Calculations on calcium thiocyanate (Ca(SCN)2) (C2/c) with the RPA on formation and cohesion (on r2SCAN's orbitals) yield a cohesive energy by the RPA of 4.89 eV per atom and a formation energy by the RPA of -0.49 eV per atom.
With the RPA on formation and cohesion (on r2SCAN's orbitals), we obtain for BaTiN2 (P4/nmm) a cohesive energy by the RPA of 5.36 eV per atom.
Calculations on Suzuki-type Li6MgBr8 with the RPA on formation and cohesion (on r2SCAN's orbitals) yield a cohesive energy by the RPA of 3.07 eV per atom and a formation energy by the RPA of -1.78 eV per atom.
Calculations on half-Heusler LiCaAs (F-43m) with the RPA on formation and cohesion (on r2SCAN's orbitals) yield a cohesive energy by the RPA of 3.01 eV per atom.
With the RPA on formation and cohesion (on r2SCAN's orbitals), we obtain for MnP-type cobalt monophosphide a cohesive energy by the RPA of 4.25 eV per atom.
Calculations on orthorhombic perovskite bismuth indate (Pna21) with the RPA on formation and cohesion (on r2SCAN's orbitals) yield a cohesive energy by the RPA of 4.03 eV per atom.
Calculations on α-strontium aluminate with the RPA on formation and cohesion (on r2SCAN's orbitals) yield a cohesive energy by the RPA of 5.93 eV per atom and a formation energy by the RPA of -3.39 eV per atom. Experimentally, it has a formation enthalpy of -3.438 eV/atom (298 K).
With the RPA on formation and cohesion (on r2SCAN's orbitals), we obtain for BaCa2Ti2O7 (I4/mmm) a cohesive energy by the RPA of 5.93 eV per atom.
Calculations on Zr3Tc2Zn (P4/mmm) with the RPA on formation and cohesion (on r2SCAN's orbitals) yield a cohesive energy by the RPA of 5.85 eV per atom.
Calculations on Cu2AlBSe4 (I-4) with the RPA on formation and cohesion (on r2SCAN's orbitals) yield a cohesive energy by the RPA of 3.65 eV per atom and a formation energy by the RPA of -0.54 eV per atom.
With the RPA on formation and cohesion (on r2SCAN's orbitals), we obtain for Ta5Sn (Cmmm) a cohesive energy by the RPA of 7.34 eV per atom.
With the RPA on formation and cohesion (on r2SCAN's orbitals), we obtain for tristrontium silicate (Sr3SiO5) (I4/mcm) a cohesive energy by the RPA of 5.63 eV per atom and a formation energy by the RPA of -3.26 eV per atom.
With the RPA on formation and cohesion (on r2SCAN's orbitals), we obtain for ordered Sr0.75Ca0.25O (Pm-3m) a cohesive energy by the RPA of 5.05 eV per atom and a formation energy by the RPA of -3.06 eV per atom.
With the RPA on formation and cohesion (on r2SCAN's orbitals), we obtain for PbFCl-type calcium hydride bromide a cohesive energy by the RPA of 3.21 eV per atom and a formation energy by the RPA of -1.53 eV per atom.
Calculations on Ba2Se3 (C2/m) with the RPA on formation and cohesion (on r2SCAN's orbitals) yield a cohesive energy by the RPA of 3.99 eV per atom and a formation energy by the RPA of -1.85 eV per atom.
With the RPA on formation and cohesion (on r2SCAN's orbitals), we obtain for Nb2CS MAX phase a cohesive energy by the RPA of 6.89 eV per atom and a formation energy by the RPA of -0.95 eV per atom.
With the RPA on formation and cohesion (on r2SCAN's orbitals), we obtain for CoScTe (F-43m) a cohesive energy by the RPA of 4.28 eV per atom.
With the RPA on formation and cohesion (on r2SCAN's orbitals), we obtain for CaCl2-type platinum(IV) oxide a cohesive energy by the RPA of 4.02 eV per atom and a formation energy by the RPA of -0.52 eV per atom. Measurements on PtO2 (phase not stated) find a formation enthalpy of -133.3 kJ/mol.
With the RPA on formation and cohesion (on r2SCAN's orbitals), we obtain for Fe4Zn5 (I4/mmm) a cohesive energy by the RPA of 2.48 eV per atom and a formation energy by the RPA of 0.01 eV per atom.
Calculations on Ti2Nb3B6 (Cmmm) with the RPA on formation and cohesion (on r2SCAN's orbitals) yield a cohesive energy by the RPA of 6.67 eV per atom.
With the RPA on formation and cohesion (on r2SCAN's orbitals), we obtain for CaPd7 (Fm-3m) a cohesive energy by the RPA of 3.58 eV per atom and a formation energy by the RPA of -0.263 eV per atom.
Calculations on Fe2CoSn (F-43m) with the RPA on formation and cohesion (on r2SCAN's orbitals) yield a cohesive energy by the RPA of 3.94 eV per atom.
With the RPA on formation and cohesion (on r2SCAN's orbitals), we obtain for defect chalcopyrite mercury gallium telluride a cohesive energy by the RPA of 2.48 eV per atom and a formation energy by the RPA of -0.37 eV per atom.
With the RPA on formation and cohesion (on r2SCAN's orbitals), we obtain for cyclodecasulfur (sulphur) (C2/c) a cohesive energy by the RPA of 2.69 eV per atom and a formation energy by the RPA of 0.05 eV per atom. As measured, S (Fddd) has a cohesive energy of 2.86 eV per atom (0 K). As measured, S (monoclinic, P21/c) has a formation enthalpy of 0.3 kJ/mol (298 K, relative to rhombic S).